DFT results

formula	space group	case	method	remark	result
Zn5SeTe4	Cm, #8	-	Stillinger-Weber (force field)	-	average volume per atom 27 A^3/atom
La2Ir3CuGa4	P-4m2	-	DFT (LDA)	doubtful: it includes the strain energy of another functional's geometry	formation enthalpy -0.6 eV per atom
Ni2WSi3	Pmc21, #26	+1.5% isotropic strain within the (100) plane	DFT-PBEsol	-	DOS within ~0.4 eV of EF 0.271 states/eV per atom; ΔE vs. the undeformed cell 4.733 meV per atom; mean in-plane stress (negative in compression) 3.828 GPa
Chevrel-phase Mo6US8	-	(10-10) biaxial strain, ε∥ = +3%, ε⊥ = 0	PET-OMat-S (machine-learned potential)	-	ΔE vs. the undeformed cell 21.59 meV per atom; mean in-plane stress (negative in compression) 5.705 GPa